DFT results

orthorhombic MgPd3 [#59] was studied in r²SCAN, where its density equals 9.325 g/cm3, its mean nearest-neighbor separation equals 2.760 Å, its a-axis length equals 4.540 Å, its unit-cell parameter b equals 5.639 Å, its c equals 4.780 Å and its average distance from the Pd site to its 12 nearest neighbors equals 2.786 Å.

Within r²SCAN, triclinic Cu2ZnPbS2Se2 [#1] is found to have a density of 5.806 g/cm3, a mean nearest-neighbor separation of 2.362 Å, an a-axis length of 5.614 Å, a unit-cell parameter b of 5.631 Å, a c of 6.880 Å and an average distance from the Pb site to its 4 nearest neighbors of 2.660 Å.

monoclinic Ti2VMoSe8 [#8] was studied in r²SCAN+rVV10, where its density equals 5.692 g/cm3, its mean nearest-neighbor separation equals 2.523 Å, its a-axis length equals 26.04 Å, its unit-cell parameter b equals 3.389 Å, its c equals 5.935 Å and its angle β between the conventional lattice vectors a and c equals 103.1 °.

Ti2Nb2C3 [C2/m] was studied in r²SCAN, where its density equals 6.247 g/cm3, its mean nearest-neighbor separation equals 2.131 Å, its a-axis length equals 10.20 Å, its unit-cell parameter b equals 3.118 Å, its c equals 5.386 Å and its angle β between the conventional lattice vectors a and c equals 99.57 °.

orthorhombic Ba2SnBi2 [#36] was studied in r²SCAN, where its density equals 6.644 g/cm3, its mean nearest-neighbor separation equals 3.211 Å, its a-axis length equals 4.737 Å, its unit-cell parameter b equals 22.71 Å, its c equals 7.541 Å and its average distance from the Sn site to its 4 nearest neighbors equals 3.166 Å.

Within r²SCAN, CsRb3P2I10 [Pmm2] is found to have a density of 3.855 g/cm3, a mean nearest-neighbor separation of 3.018 Å, an a-axis length of 8.506 Å, a unit-cell parameter b of 8.519 Å, a c of 10.23 Å and a mean first-shell distance at the I site of 2.754 Å.

Within r²SCAN+D3(BJ), W4S6TeSe [P1] is found to have a density of 8.123 g/cm3, a mean nearest-neighbor separation of 2.438 Å, an a-axis length of 6.444 Å, a unit-cell parameter b of 6.444 Å, a c of 6.693 Å and an average distance from the W site to its 6 nearest neighbors of 2.461 Å.

cubic Mg7Sn [#225] (+1% equibiaxial strain in (001)) was studied in r²SCAN, where its density equals 2.641 g/cm3, its mean nearest-neighbor separation equals 3.169 Å, its smallest first-neighbour distance of magnesium equals 3.169 Å, its largest Mg–ligand distance in the first coordination shell equals 3.199 Å and its strain perpendicular to the (001) plane equals -0.910 %.

Ag2Al [I4/mmm] was studied in r²SCAN, where its density equals 8.223 g/cm3, its mean nearest-neighbor separation equals 2.730 Å, its a-axis length equals 3.267 Å, its c equals 9.185 Å and its average distance from the Ag site to its 8 nearest neighbors equals 2.794 Å. When Ag2Al (Mg type (hP2), P63/mmc) is measured, the density is 8.12 g/cm³.

orthorhombic MoPtTi [#65] was studied in r²SCAN, where its density equals 12.09 g/cm3, its mean nearest-neighbor separation equals 2.692 Å, its a-axis length equals 3.610 Å, its unit-cell parameter b equals 12.54 Å, its c equals 4.115 Å and its average distance from the Ti site to its 12 nearest neighbors equals 2.824 Å.

orthorhombic MgSc2Te4 [#40] was studied in r²SCAN, where its density equals 3.970 g/cm3, its mean nearest-neighbor separation equals 2.774 Å, its a-axis length equals 9.090 Å, its unit-cell parameter b equals 9.025 Å, its c equals 12.74 Å and its average distance from the Sc site to its 4 nearest neighbors equals 2.801 Å.

Within HSE, monoclinic AgAlSeSO8 [#12] (C2/m ordered phase, 0% dissimilar pairs) is found to have a density of 3.868 g/cm3, a mean nearest-neighbor separation of 1.631 Å, an a-axis length of 17.65 Å, a unit-cell parameter b of 5.167 Å, a c of 8.143 Å and an angle β between the conventional lattice vectors a and c of 120.2 °.

Within HSE, tetragonal Hf2RuPdP2 [#122] is found to have a density of 9.983 g/cm3, a mean nearest-neighbor separation of 2.543 Å, an a-axis length of 5.947 Å, a c of 11.79 Å and an average distance from the P site to its 10 nearest neighbors of 2.806 Å.

tetragonal Ga2Al2NAs3 [#115] was studied in r²SCAN, where its density equals 4.603 g/cm3, its mean nearest-neighbor separation equals 2.302 Å, its a-axis length equals 3.816 Å, its c equals 10.70 Å and its average distance from the Ga site to its 2 nearest neighbors equals 2.124 Å.

rhombohedral indium fluoride (InF3) [#167] was studied in GGA-PBEsol, where its density equals 4.750 g/cm3, its mean nearest-neighbor separation equals 2.084 Å, its smallest first-neighbour distance of indium equals 2.084 Å and its largest In–ligand distance in the first coordination shell equals 2.084 Å. In the lab, it shows a density of 4.39 g/cm³ (hexagonal, 298 K).

Within r²SCAN, triclinic aluminum tantalate (AlTaO4) [#1] is found to have a density of 7.373 g/cm3, a mean nearest-neighbor separation of 1.882 Å, an a-axis length of 6.650 Å, a unit-cell parameter b of 6.725 Å, a c of 7.021 Å and an average distance from the Al site to its 6 nearest neighbors of 1.943 Å. Experimentally, AlTaO4 (alumotantite, Pbcn) has a density of 7.47 g/cm³.

cubic In4Sn4SbP3 [#215] was studied in r²SCAN, where its density equals 5.589 g/cm3, its mean nearest-neighbor separation equals 2.978 Å, its a-axis length equals 6.989 Å and its average distance from the P site to its 4 nearest neighbors equals 2.979 Å.

tetragonal UPt2Si2 [#139] was studied in GGA-PBEsol, where its density equals 13.81 g/cm3, its mean nearest-neighbor separation equals 2.506 Å, its a-axis length equals 3.987 Å, its c equals 10.35 Å and its average distance from the Pt site to its 4 nearest neighbors equals 2.464 Å.

Within r²SCAN, orthorhombic HfZr2Pd4Ge2Si2 [#71] is found to have a density of 9.065 g/cm3, a mean nearest-neighbor separation of 2.584 Å, an a-axis length of 4.002 Å, a unit-cell parameter b of 6.802 Å, a c of 13.30 Å and an average distance from the Pd site to its 10 nearest neighbors of 2.718 Å.

ZrN2O6F2 [P-3m1] was studied in r²SCAN+D3(BJ), where its density equals 3.268 g/cm3, its mean nearest-neighbor separation equals 1.415 Å, its a-axis length equals 5.102 Å and its average distance from the N site to its 4 nearest neighbors equals 1.363 Å.

Within GGA-PBEsol, rhombohedral W2CrMn3 [#166] is found to have a density of 13.27 g/cm3, a mean nearest-neighbor separation of 2.464 Å, an a-axis length of 4.721 Å, a c of 11.37 Å and an average distance from the W site to its 16 nearest neighbors of 2.783 Å.

monoclinic IrHgS4 [#10] was studied in r²SCAN, where its density equals 7.328 g/cm3, its mean nearest-neighbor separation equals 2.306 Å, its a-axis length equals 4.503 Å, its unit-cell parameter b equals 3.645 Å, its c equals 7.240 Å and its angle β between the conventional lattice vectors a and c equals 96.45 °.

monoclinic SrZrTi2O7 [#5] was studied in HSE, where its density equals 3.969 g/cm3, its mean nearest-neighbor separation equals 1.887 Å, its a-axis length equals 7.288 Å, its unit-cell parameter b equals 8.998 Å, its c equals 5.024 Å and its angle β between the conventional lattice vectors a and c equals 100.9 °.

tetragonal SrPbSn2O6 [#132] was studied in HSE, where its density equals 7.817 g/cm3, its mean nearest-neighbor separation equals 2.166 Å, its a-axis length equals 5.690 Å and its c equals 8.244 Å.